First-principles data

Crystal, Space group, System, Method, Result
cubic Ru₃OsSi₄, #229, -, r²SCAN, modulus of elasticity in shear 128 GPa; Young's modulus 335 GPa
L10 MnGa(110) surface, -, -, r²SCAN, γ_surf 1.31 J/m^2
monoclinic Rb₂HgI₂Cl₂, #11, -, HSE, calculated minimum direct band gap 3.39 eV; calculated electronic band gap E_g with SOC included 3.17 eV
tetragonal YFe₅Ge, #129, -, r²SCAN, modulus of elasticity in shear 44 GPa; Young's modulus 117 GPa
tetragonal lanthanum vanadate, #141, "neutral vanadium-site vacancy (v(V)), V-rich", r²SCAN, defect formation energy 13.47 eV
CsHf4Ge4Te4, Cmmm, -, r²SCAN+rVV10, compression modulus 43 GPa
triclinic Cs₁₁LiPd₆I₁₂Cl₂₄, #1, -, HSEsol, V/N 32.3 Å3/atom
orthorhombic ZnAl₂SiN₄, #31, start: r²SCAN, GW (G0W0 from r²SCAN), calculated energy gap 5.77 eV